According to HISS, a neutral Mg-on-Rh antisite in orthorhombic CaMg4Rh in Pmma (24-site supercell) has a N(E) within ~0.4 eV of EF of 0.444 states/eV per atom.
According to MS-PBEl, a neutral Sb-on-P antisite (next to 6 Ti) in ZrTi3Sb2P2 in P3m1 (32-atom cell) has a N(E) within ~0.4 eV of EF of 0.412 states/eV per atom.
According to r2SCAN meta-GGA, Sr substituting for Ba in Ba2LaPd4Sn3 in C222 (1 in 6) has a N(E) within ~0.4 eV of EF of 0.566 states/eV per atom.
According to HSE06 hybrid DFT, Pd2NiSn4 in R-3m has a N(E) within ~0.4 eV of EF of 0.297 states/eV per atom.